compound & functional & VL shift on addition of the two-dimensional layer [eV] \\
\hline
monolayer PdSe2 on Zn(10-10) & r2SCAN+rVV10 & 0.215 \\